Simulation summary

formula  symmetry  case  functional  remark  result
Zr5Sn3C  P63/mcm  Pb substituting for Sn, 1 in 12  vdW-DF3-opt2  -  average DOS within approximately ±0.4 eV of the Fermi level 0.567 states/eV per atom
W$_{3}$Si$_{5}$C$_{8}$  #8  neutral Si antisite on the C site (site 4 of 8), calculated in a cell of 32 atoms  r2SCAN  -  average DOS within approximately ±0.4 eV of the Fermi level 0.201 states/eV per atom
Ru3Co6Cu5  P3m1  Rh substituting for Co (site 5 of 6), 5.56% Rh  r2SCAN  -  average DOS within approximately ±0.4 eV of the Fermi level 0.810 states/eV per atom; spin polarization near the Fermi level -22.09 %; largest on-site spin moment 1.966 μ_B
CuAl$_{3}$  #164  Si-on-Al substitution (site 3 of 7), Si doping level: 2.08%  HISS  doubtful: differences from other cells or methods may come from unequal k-meshes, smearings or other settings  average DOS within approximately ±0.4 eV of the Fermi level 0.282 states/eV per atom
HfPd9Zn2  P4/mmm  Au substituting for Pd (site 3 of 4), 1 in 18  r2SCAN  -  average DOS within approximately ±0.4 eV of the Fermi level 0.701 states/eV per atom
Hf$_{4}$Zr$_{4}$CN  #12  -  r2SCAN  -  average DOS within approximately ±0.4 eV of the Fermi level 0.779 states/eV per atom; Hill-averaged shear modulus G$_{H}$ 52.51 GPa; E$_{Hill}$ 138.4 GPa; max. Γ phonon freq. (computed cell) 594.0 cm-1; mixing energy relative to Hf$_{2}$Zr$_{2}$N and Hf$_{2}$Zr$_{2}$C in the P$\bar{3}$m1 structure -10.22 meV per atom; isotropic Poisson ratio (VRH) 0.318
Ca5Bi3O12  P-62m  neutral Bi interstitial, 40-atom cell  PBEsol  -  average DOS within approximately ±0.4 eV of the Fermi level 0.154 states/eV per atom
MgLaPd$_{2}$Ga  #119  neutral Ga antisite on the La site, calculated in a cell of 25 atoms  PBEsol  -  average DOS within approximately ±0.4 eV of the Fermi level 0.501 states/eV per atom
ZrNiGe  P4/nmm  As substituting for Ge, 1 in 8  r2SCAN+SOC  -  average DOS within approximately ±0.4 eV of the Fermi level 0.518 states/eV per atom
Sr$_{7}$Ca$_{3}$  #12  Sc-on-Sr substitution (site 3 of 4), Sc doping level: 14.3%  PBEsol  -  average DOS within approximately ±0.4 eV of the Fermi level 1.518 states/eV per atom
Ga$_{6}$S$_{6}$TeSe$_{2}$  #12  -  LDA  -  average DOS within approximately ±0.4 eV of the Fermi level 0.231 states/eV per atom
SnSi$_{7}$  #11  Ga-on-Sn substitution, 1 out of 8  rVV10  -  average DOS within approximately ±0.4 eV of the Fermi level 0.129 states/eV per atom
RhPt$_{4}$  #166  Ir-on-Pt substitution (next to 12 Pt), 1 out of 28  BLYP  -  average DOS within approximately ±0.4 eV of the Fermi level 1.554 states/eV per atom
Mg3Cu2Zn2P4  P-3m1  neutral Zn vacancy, 33-atom cell  r2SCAN+D3(BJ)-ATM  -  average DOS within approximately ±0.4 eV of the Fermi level 0.195 states/eV per atom
TaMo$_{2}$CrN$_{2}$  #99  neutral Ta antisite on the Cr site, calculated in a cell of 24 atoms  r2SCAN+rVV10  -  average DOS within approximately ±0.4 eV of the Fermi level 0.336 states/eV per atom; spin polarization near the Fermi level 16.39 %; net μ$_{spin}$ per cell 6.311 μ_B; largest on-site spin moment 2.528 μ_B
Sc$_{3}$Ir$_{2}$CoSn$_{3}$  #189  neutral Sn antisite on the Ir site, calculated in a cell of 27 atoms  r2SCAN  doubtful  average DOS within approximately ±0.4 eV of the Fermi level 0.251 states/eV per atom
PtAuGa$_{2}$  #164  Si-on-Ga substitution, Si doping level: 8.33%  PBEsol  -  average DOS within approximately ±0.4 eV of the Fermi level 0.369 states/eV per atom
Hf2Nb2CN3  P4/mmm  Ti substituting for Hf (next to 6 N), 1 in 8  HSE03  -  average DOS within approximately ±0.4 eV of the Fermi level 0.358 states/eV per atom
AgIn4SbSe8  R3m  neutral Se vacancy (next to 3 In and 1 Sb), 28-atom cell  r2SCAN+SOC  -  average DOS within approximately ±0.4 eV of the Fermi level 0.050 states/eV per atom
Mn9SiGe2  P-3m1  -  vdW-DF-C09  -  average DOS within approximately ±0.4 eV of the Fermi level 1.327 states/eV per atom; spin polarization near the Fermi level -4.68 %; largest on-site spin moment 2.302 μ_B
Ag$_{3}$Cu$_{2}$Al$_{5}$  #8  Ga-on-Al substitution (next to 1 Ag, 6 Al and 5 Cu), 1 out of 15  LDA  -  average DOS within approximately ±0.4 eV of the Fermi level 0.268 states/eV per atom
L12 Pt$_{3}$In  -  Ge-on-Pt substitution, 1 out of 24  HSE12s  -  average DOS within approximately ±0.4 eV of the Fermi level 0.391 states/eV per atom
Mg$_{2}$IrSi$_{2}$  #127  neutral Ir self-interstitial, calculated in a cell of 40 atoms  OFR2  -  average DOS within approximately ±0.4 eV of the Fermi level 0.215 states/eV per atom
RhPdCuIn  #216  Ru-on-Rh substitution, 1 out of 8  r2SCAN  -  average DOS within approximately ±0.4 eV of the Fermi level 0.445 states/eV per atom